| Compound | Case | Functional | Remark | Ground-state charge state in the p-type limit (E_F at the Si VBM) [e] | Most stable charge state for a Fermi level at the Si conduction-band edge [e] |
|---|---|---|---|---|---|
| interstitial hydrogen near the interface between HfSiO4 and Si(001) | 7.6 Å into amorphous HfSiO4 from interface 2 (lower Si(001)/HfSiO4 interface), bonded to 1 O at charge +1 and to 1 Si at charge -1 | r²SCAN | one site in one model; shallow levels aren't counted | 1 | -1 |
| O vacancy with added H near the SiO2/Si(001) interface (model 3) | 0.3 Å from interface 1 on the Si side | HISS | one site in one model; shallow levels aren't counted | 1 | -1 |
| N_Si near the HfO2/Si(001) interface | at a depth of 8.2 Å in Si, measured from interface 2 between its lower (001) face and HfO2 | r²SCAN | one site in one model; shallow levels aren't counted | 1 | -1 |
| interstitial hydrogen near the interface between Si2N2O and Si(001) | depth 1.3 Å in Si (interface 2), bonded to 2 Si in charge state +1 and to 1 Si in charge state -1 | r²SCAN | one site in one model; shallow levels aren't counted | 1 | -1 |
| Si vacancy defect near the (001) Si/Si4O5N2 interface | 3.4 Å on the Si side of interface 1, site bonded to 4 Si atoms | HISS | one site in one model; shallow levels aren't counted; a nearby site is lower; a lower state of another sort isn't counted; a broken-symmetry spin state | 1 | -1 |